Calculated properties

## m-HfO2, silicon–nitrogen defect pair (Si_{Hf}–N_{i}), charge 0, spin 1/2, about C1 symmetry, nucleus: Si with 4 O at 1.68 to 1.85 Å and 1 N at 1.87 Å, part of the defect, 1.87 Å from the atom with the most spin
DD-PBE0 on HSE06 geometries results
remark: this charge is never the stable one; the isotropic part lacks core polarization
isotropic ²⁹Si hyperfine coupling a: 32.0 MHz
axial ²⁹Si hyperfine coupling b (A∥ = a + 2b): 0.60 MHz

## clean Mo(110) surface, reaction MoCl5 → MoCl4* + Cl* at a full inhibitor layer of 1-octanethiol (bound by OctSH → C8H17S* + ½ H2; 5.9 per nm²), A = 1.54 nm², P = 10 Pa
transition-state theory on optB88-vdW//r2SCAN+rVV10 results
remark: not checked against measurements; from a constrained structure, not a true saddle; the adsorbed precursor is ionized, so this holds only at about one per cell; the top may be a constrained point on the way into the layer; with estimated vibrations
log10 of the rate constant of the reaction from the adsorbed state in s⁻¹ (400 °C): -17.0

## low-density amorphous InGaZnO4 (5.53 g/cm³), H atom (of a hydroxyl; nearest O at 0.967 and 2.45 Å; its O has Zn at 2.05 Å (which has 5 O), In at 2.22 Å (6 O), In at 2.25 Å (6 O)) at interstitial H (charge +1; as a hydroxyl; nearest metals Zn at 2.6 Å, In at 2.7 Å, In at 2.8 Å, Ga at 3.2 Å and Ga at 3.2 Å)
DFT (r2SCAN) results
remark: such values missed their lab check, which had only other elements; a learned potential made the glass; includes a lasting rearrangement of the glass
quadrupole coupling C_Q of ²H: 0.298 MHz
field-gradient asymmetry η: 0.01

## clean Ru(0001) surface, reaction RuCp2 → C10H9Ru* + H* (by C-H scission; RuCp2 = bis(cyclopentadienyl)ruthenium) at a full inhibitor layer of bis(dimethylamino)dimethylsilane (bound by SiMe2(NMe2)2 → SiC6H17N2* + ½ H2; 1.9 per nm²), less one molecule per cell,, cell footprint 1.57 nm²
r2SCAN+rVV10 results
reacting C-H distance at the transition state: 1.56 Å
reacting H-Ru distance at the transition state: 3.29 Å
reacting C-Ru distance at the transition state: 2.48 Å

## amorphous SiO2 with 4.1 OH/nm², reaction [CHO2]* + Ru(EtCp)2 → EtCp* + [CHO2]Ru(EtCp) (Ru(EtCp)2 = bis(ethylcyclopentadienyl)ruthenium) at a full inhibitor layer of HCOOH (bound by HCOOH + OH* → CHO2* + H2O; 4.1 per nm²), less one molecule per cell,, cell footprint 1.45 nm²
ωB97M-V//r2SCAN+rVV10 results
remark: not checked against measurements; one patch of a glass that a learned potential made; the separated products may be too high; the slab has a lower form
reaction energy (from the separated reactants to the separated products): 2.61 eV

## clean silicon (001) surface with a 2×1 reconstruction, reaction AsH3(g) → AsH2* + H* (dissociative adsorption) at facing atoms of two dimer rows (bare Si and bare Si), cell cross-section 2.36 nm² parallel to the surface
r2SCAN+rVV10 results
As-Si distance at the transition state (a bond that the reaction forms): 2.43 Å
H-Si distance at the transition state (a bond that the reaction forms): 1.97 Å
As-H distance at the transition state (a bond that the reaction breaks): 1.73 Å
lower bound on the transition state's imaginary frequency: 509 cm-1

## polar Pca2₁ phase of Hf0.5Zr0.5O2 with 12.5 cat.% Yb and compensating vacancies on 3.12% of O sites, stress-free cell, one SQS of composition Hf14Zr14Yb4O62, uniform +P to -P reversal, polar ↔ spacer layers
DFT (r2SCAN) results
remark: the same calculation in r2SCAN+rVV10 missed its lab check; real films switch at far lower fields
intrinsic coercive field from the path's steepest slope (forward): 6.3 MV/cm
intrinsic coercive field from the path's steepest slope (backward): 1.6 MV/cm

## O vacancy near the interface of SiO2 on relaxed Si0.25Ge0.75(001), 0.1 Å into the Si0.25Ge0.75 from interface 1, total charge 0, reaction: Si-Si + H2O → Si-OH + H-Si
RPBE results
remark: one path at one site in one model; not checked against measurements
energy of the initial state relative to the neutral site alone and H2O in the gas: 0.57 eV
energy of the transition state relative to the neutral site alone and H2O in the gas: 2.53 eV
energy of the final state relative to the neutral site alone and H2O in the gas: 1.01 eV

## vapor-phase conversion of RhCl(PF3) into RhH(CH3)Cl(PF3) via CH4 oxidative addition
ωB97M-V//ωB97X-D3(BJ) results
Eckart tunneling factor at the highest transition state (100 °C, singlet path): 1.6
Eckart tunneling factor at the highest transition state (200 °C, singlet path): 1.3
Eckart tunneling factor at the highest transition state (300 °C, singlet path): 1.2
Eckart tunneling factor at the highest transition state (400 °C, singlet path): 1.2

## interstitial N solute at the asymmetric 52.2° Σ75 (3 -4 0)/(2 -11 10) boundary in fcc Cu, stability rank 47 (of 90 sites, from the most stable down) by ML interatomic potential, 1.04 solute atoms per nm² of area
LAK + Landauer transport results
remark: the same calculation in r2SCAN missed its lab check on pure metals' clean boundaries; may depend on the cell's size
specific resistance added to the clean boundary's: 0.122 fΩ m²
specific resistance: 0.324 fΩ m²
mean electron reflection probability: 27.4 %
Landauer conductance per area: 0.8467 ×10¹⁵ S/m²

## GaN(10-10) (clean surface), etch step *NH2 + *NH → *N + NH3(g) (NH3 forming from NH2 and a neighbouring NH; once the site has reacted with 3 HF), computational cell spanning 0.99 nm² in the surface plane
transition-state theory on HSE06-D3(BJ)//r2SCAN+rVV10 results
remark: not checked against measurements; the initial surface may have a lower form; the products lie above the transition state
log10 of the rate constant of crossing the barrier in s⁻¹ (25 °C): -39.2
log10 of the rate constant of crossing the barrier in s⁻¹ (250 °C): -16.4
log10 of the rate constant of crossing the barrier in s⁻¹ (600 °C): -4.2

## glassy AlN, one He atom, most favorable site in one cell, center to nearest glass atom 2.47 Å before insertion, shortest contact after insertion 2.49 Å for He–Al, no thermal motion
r2SCAN+rVV10 results
remark: a learned potential made the glass
harmonic wavenumber of the guest with the glass held still (highest mode): 340 cm-1
harmonic wavenumber of the guest with the glass held still (2nd highest mode): 300 cm-1
harmonic wavenumber of the guest with the glass held still (3rd highest mode): 210 cm-1

## fluorinated wurtzite ZnO(10-10), with 11.9 F per nm², reaction Zn* + F* + HCl(g) → ZnCl* + HF(g) at a top Zn atom (originally bonded to 4 F and 1 O), 1.34 nm² cell
HSE06-D3(BJ)//r2SCAN+rVV10 results
remark: not checked against measurements; the surface is metastable, as it has a lower form
reaction energy of the ligand's uptake: -0.70 eV

## bare α-Al2O3(0001), ordered monolayer of the sulfonic acid C10H5F17O3S (R-SO3H → RSO3* + H*, R = 1H,1H,2H,2H-perfluorodecyl, H* on a surface anion), 3.41 molecules per nm², 2 per cell
rev-vdW-DF2 results
remark: this kind of calculation missed its lab check; such changes were mostly too negative
change in work function on coating (the step in the vacuum level, with no band bending): 0.93 eV

## RhSi (P213), off-center N_Si
RPBE results
remark: not checked against measurements
formation energy relative to that of N's most stable site (extreme Rh-rich limit, where a native defect costs no energy): 0.00 eV
formation energy relative to that of N's most stable site (extreme Si-rich limit, where a native defect costs no energy): 2.08 eV
formation energy relative to that of N's most stable site (chemical potentials midway between their two extremes): 0.38 eV

## NiAl (Pm-3m), substitutional Cu on the Ni sublattice at an anti-phase boundary on (110), shift vector 1/2[1-11], laterally offset from the ideal fault structure
DFT (r2SCAN) results
Bader charge of Cu (on the site nearest the fault plane): -1.27 e
distance from Cu to its nearest atom (on the site nearest the fault plane): 2.498 Å
Bader charge of Cu (far from the fault): -1.47 e
distance from Cu to its nearest atom (far from the fault): 2.509 Å
relaxation volume (far from the fault): 2.0 Å³

## Li2PtIn (F-43m), r²SCAN geometry
r2SCAN + Boltzmann transport with a constant mean free path results
remark: this method missed its lab check; the mean Hall coefficient's sign depends on the scattering that is assumed; the bands' parts of the mean Hall coefficient nearly cancel, so unequal scattering could change even its sign
ordinary weak-field Hall coefficient at 295 K (negative if electron-like): -0.208 ×10⁻¹⁰ m³/C

## an adatom of H on free-standing monolayer WSe2 (2H) under 2% biaxial tension
r2SCAN+rVV10 results
remark: the same atoms are lower as another defect; not checked against measurements
formation energy when neutral (from H2 gas): 1.93 eV

## O(ads) on the Pd (111) facet, 1.7 oxygen atoms per square nanometre, energetically most favourable site
rev-vdW-DF2 results
remark: this method missed its lab check on pure metals
adsorption energy (O taken from gaseous H2O minus H2, negative if exothermic): 0.91 eV

## AlH3 on Co(0001)
optB88-vdW//rev-vdW-DF2 results
remark: the same calculation in rev-vdW-DF2 missed its lab check; some starts fell apart, so it may be short-lived
adsorption energy (negative if bound): -2.25 eV
formation energy (against Al(s) and H2(g)): -1.04 eV

## β-Si3N4(0001) with 6.0 NH2 and 6.0 NH per nm², band of the rock of NH2 bonded to Si (the highest in wavenumber of 3 such; one mode per cell) at the reacting site after the step N-H* + Hf(NMe2)4 → N-Hf(NMe2)3* + HNMe2, 1.5 nm² cell
r2SCAN+rVV10 results
remark: not checked against measurements; the product may have lower forms
infrared intensity (per cell, field normal to the surface): 6.4 km/mol

## H3PO4-mediated Si–O bond scission in the SiO2 model cluster SiF3-OSi(OSiH3)3 in water, microsolvated by 3 extra waters, 1 mol/L etchant, associative route
ωB97M-V/SMD//B3LYP-D4 results
remark: this method missed its lab check
electronic energy of the reactant complex relative to the separated reactants: -54.5 kJ/mol
electronic energy of the first transition state relative to the separated reactants (Si-O forms): -53.8 kJ/mol
electronic energy of the first intermediate relative to the separated reactants (adduct): -73.3 kJ/mol
electronic energy of the second transition state relative to the separated reactants (H transfer): -35.2 kJ/mol
electronic energy of the second intermediate relative to the separated reactants (adduct): -37.6 kJ/mol
electronic energy of the third transition state relative to the separated reactants (Si-O breaks): -27.3 kJ/mol

## hydroxylated cubic bixbyite In2O3(111) with 3.4 bridging OH groups per nm², reaction O-InMe2* + H2O → O-InMe(OH)* + CH4 (co-reactant's ligand exchange; following O-H* + InMe3 → O-InMe2* + CH4; the grafted In is bonded to one O and one OH of the surface), cell cross-section 1.78 nm² parallel to the surface
r2SCAN+rVV10 results
remark: not checked against measurements
adsorption energy before reaction (negative if bound): -1.12 eV
reaction energy (from the separated reactants to the separated products): -0.98 eV
reaction energy (from the separated reactants to the adsorbed products, before desorption): -1.17 eV
desorption energy of the gaseous product: 0.19 eV

## Ti(CH2)Cl3 on N/Ti-terminated TiN(100)
rev-vdW-DF2 results
net Bader charge on the adsorbate: -1.03 e
work function change on adsorption (one adsorbate per 1.07 nm²): 1.30 eV
highest harmonic wavenumber of the adsorbate: 3010 cm-1

## gas-phase ion-pair formation e⁻ + Ge(CH2Ph)Cl3 → Ge(CH2Ph)Cl2⁺ + Cl⁻ + e⁻
B2GP-PLYP-D3(BJ)//ωB97X-D3(BJ) results
remark: not checked against measurements
thermochemical threshold energy at 0 K: 7.70 eV

## RuAl (Pm-3m), under (110)[001] shear, all other stress components relaxed
DFT (r2SCAN) results
remark: run without spin, though a magnetic state lies lower at the highest stress; past the first instability in r2SCAN
stiffness of the softest long-wavelength acoustic wave (at 21% shear strain): 14.8 GPa

## amorphous In-Ga-Zn oxide (In:Ga:Zn = 4:1:1), In atom (neighbours O at 2.17, 2.21, 2.24, 2.25 and 2.26 Å; H at 1.85 Å; nearest metal Ga at 3.20 Å; 1.85 Å from the defect) at an O vacancy holding one H (charge -1; as H on metal; the missing O was bonded to 4 In; nearest metals Ga at 1.7 Å, In at 1.7 Å, In at 1.8 Å, In at 3.2 Å and Zn at 3.6 Å)
DFT (r2SCAN) results
remark: not checked against measurements; a learned potential made the glass; it may ionize in a larger cell; metals trap two of the electrons, and in HSE06 such forms are almost never as stable as charge +1; without the cell's charged background, about 0.2 eV higher per unit of positive charge; with the core hole its sign may differ
initial-state In 1s binding-energy shift (relative to its element's mean in the defect-free film): 0.17 eV
initial-state In 1s binding-energy shift (relative to the same atom without the defect): 0.32 eV